Calculated properties

Compound  System  Functional  Remark  Result
freestanding ZrO2 membrane with (110) faces and 8 cation layers, derived from the monoclinic P21/c polymorph  at +3% biaxial strain, bare  one-shot HSE06 on r2SCAN+rVV10 orbitals and geometries  not checked against measurements; the k-mesh can miss a band edge  ionisation energy (mean of both faces) 6.93 eV; electron affinity (mean of both faces) 1.58 eV; calculated band gap (counting any surface states) 5.35 eV
substrate-free HfO2 film 5 cation layers thick, cut parallel to the (101) plane of the tetragonal P42/nmc crystal  indexed on a 3.6 × 3.6 × 5.2 Å cell, with 6 H2O taken up on each face per 45 Å² cell  r2SCAN+rVV10  not checked against measurements; some molecules are loosely bound and turn easily; sensitive to the arrangement of H; the k-mesh can miss a band edge  ionisation energy (mean of both faces) 5.74 eV; electron affinity (mean of both faces) 0.86 eV; calculated band gap (counting any surface states) 4.87 eV
a free-standing (101) film of 4 cation layers cut from polar orthorhombic (Pca21) Hf0.5Zr0.5O2  polar axis c, Hf and Zr in alternate planes, with 3 H2O taken up on each face and 1 × (H⁺ taken off on the positive face and H⁺ added on the negative face) per 37 Å² cell  HSE06 on r2SCAN+rVV10 geometries  this method missed its lab check; sensitive to the arrangement of H; the k-mesh can miss a band edge  ionisation energy (from the bulk band edge, polarization's positive face) 7.59 eV; ionisation energy (from the bulk band edge, polarization's negative face) 6.36 eV